{"formula": "SrRu4Sb12", "sg": "Im-3", "case": "In substituting for Sb, 1 in 24", "xc": "r2SCAN", "substitutional energy [eV]": 0.89}
{"formula": "YMnGe", "sg": "Pnma, No. 62", "case": "neutral Vac_Ge, 24 atoms/cell", "xc": "r2SCAN+rVV10", "density of states within about 0.4 eV of the Fermi energy [states/eV per atom]": 0.672, "spin polarisation near the Fermi level [%]": -0.47, "total spin moment ms of the cell [Bohr magnetons]": 0.105, "maximum atom-resolved spin moment [Bohr magnetons]": 4.058}
{"formula": "RuI3", "sg": "P-31m", "case": "neutral I-on-Ru antisite, 24-atom cell, I-rich", "xc": "PET-OMat-S (machine-learned potential)", "remark": "doubtful: it includes the strain energy of another functional's geometry", "ΔEf [eV]": 0.84}
{"formula": "Ga₇AlP₈", "sg": "Cm, No. 8", "case": "neutral Vac_P (site 1 of 8), pure-element reservoirs, 32-atom supercell", "xc": "HSE06", "remark": "doubtful: it includes the strain energy of another functional's geometry", "ΔEf [eV]": 2.97}
{"formula": "Ba₇SrGe₄As₈", "sg": "P1, No. 1", "xc": "PBEsol+D3(BJ)", "enthalpy of mixing ΔH_mix from the P21/c end members Ba₂GeAs₂ and Sr₂GeAs₂ [meV per atom]": 2.528}
{"formula": "Lu₂SiO₅", "sg": "P2₁/c, No. 14", "case": "Ni_Si, sublattice concentration 1/4", "xc": "PBEsol+DMFT", "largest screened d-shell local moment in the paramagnetic phase [Bohr magnetons]": 1.589, "largest instantaneous d-electron local moment [Bohr magnetons]": 1.877}
{"formula": "NbVAl₆", "sg": "P4/mmm, No. 123", "xc": "r2SCAN+SOC", "density of states within about 0.4 eV of the Fermi energy [states/eV per atom]": 0.196}
{"formula": "spinel Mg₂VO₄", "xc": "BEEF-vdW", "remark": "doubtful: it includes the strain energy of another functional's geometry", "E_form [eV atom⁻¹]": -2.63}
{"formula": "Ta3Sn", "sg": "Pm-3n", "case": "Cu substituting for Ta, 1 in 24", "xc": "r2SCAN", "substitutional energy [eV]": 0.81}
{"formula": "Zn3Ga2Se6", "sg": "R3", "case": "In substituting for Zn, 1 in 9", "xc": "HSE06", "remark": "doubtful: it includes the strain energy of another functional's geometry", "substitutional energy [eV]": 1.81}
{"formula": "MgPt₂Ni", "sg": "P4/mmm, No. 123", "case": "neutral Vac_Ni, 32 atoms/cell", "xc": "r2SCAN", "mean radial displacement of the defect's first coordination shell (positive outward) [Å]": -0.014, "largest host-atom relaxation distance [Å]": 0.082}
{"formula": "half-Heusler HfPtPb", "xc": "r2SCAN+SOC", "reciprocal of the direction-averaged inverse hole effective mass [m_0]": 0.242}